{"compound": "Ca2Ga4Se7S", "space_group": "Pm", "method": "r²SCAN", "mean distance from S to its 2 nearest neighbours [Å]": 2.311, "mean distance from Se to its 2 nearest neighbours [Å]": 2.420}
{"compound": "AgAlGeS4", "space_group": "#82", "method": "GGA-PBEsol", "hole mass (harmonic mean over directions) [m_e]": 1.212, "shear modulus (Hill average) [GPa]": 18.85, "Young's modulus (Hill average) [GPa]": 48.67, "elastic constant C11 [GPa]": 55.80, "elastic constant C12 [GPa]": 20.87}
{"compound": "Ba2SrB2O6", "space_group": "R-3m", "method": "r²SCAN", "formation energy [eV per atom]": -3.08}
{"compound": "ScZn3GaS6", "space_group": "#160", "method": "MACE-MPA-0 (machine-learned potential)", "lowest optical phonon at the zone centre (negative if imaginary) [cm⁻¹]": 37.41}